Computed values

h-BN (P63/mmc), Be on B's site next to Be on B's site, at the measured lattice, charge -1, spin 1/2, about C2 symmetry, nucleus: Be with 3 N at 1.55 to 1.58 Å, part of the defect, 1.58 Å from the atom with the most spin, mean of 2 alike by PBEsol on HSE06 geometries -> isotropic part of the beryllium-9 hyperfine coupling tensor 3.12 MHz, ⁹Be dipolar HFC constant A_dip (A∥ = A_iso + 2A_dip) -1.79 MHz, e²qQ/h (⁹Be) 2.26 MHz, net spin within the atom's Voronoi cell 0.020 electrons
a-In–Ga–Zn–O with cation ratio In:Ga:Zn = 2:1:3, O atom (bonded to 2 In and 2 Zn; 3.35 Å from the defect) at an O vacancy holding one H (charge -1; as H on metal; the missing O was bonded to 2 In and 1 Ga; nearest metals Ga at 2.0 Å, In at 2.4 Å, In at 2.4 Å, Zn at 3.1 Å and Ga at 3.1 Å) by LAK on r2SCAN geometries (remark: such values missed their lab check; a learned potential made the glass; it may ionize in a larger cell; metals trap two of the electrons, and in HSE06 such forms are almost never as stable as charge +1; includes a lasting rearrangement of the glass) -> oxygen-17 quadrupolar coupling C_Q 2.91 MHz
alpha-Al2O3 (R-3c), C on O's site next to Si on Al's site, in its lowest form at each charge by HSE06 (remark: not checked against measurements) -> lowest principal elastic dipole moment at charge -1 and E_F = E_v (positive sign: defect expands the lattice) 1.3 eV, elastic dipole tensor, middle principal component, q = -1, E_F at VBM, positive if the defect expands the lattice 9.5 eV, largest principal elastic dipole component, q = -1, Fermi level referenced to and set at the VBM (positive sign for lattice dilation) 13.3 eV
Zn at the Σ9 (114)[1-10] symmetric tilt grain boundary in fcc Cu, substituting for Cu, 0.92 solute atoms per nm² by LAK + Landauer transport (remark: the same calculation in r2SCAN missed its lab check on pure metals' clean boundaries; a lower structure may exist; may not be converged) -> excess specific resistance relative to the clean boundary 0 fΩ m², areal resistance 0.122 fΩ m², mean probability of electron backscattering at the interface 12.2 %, Landauer conductance per unit area 0.9926 ×10¹⁵ S/m²